We ran DFT-PBE on B2 CoTi (Pm-3m, #221) and found that its volume is 13.2 Å³ per atom.
We ran PBE+U on InMnO3 (P63/mmc) (remark: not the ground state) and found that its volume is 12.3 Å³ per atom.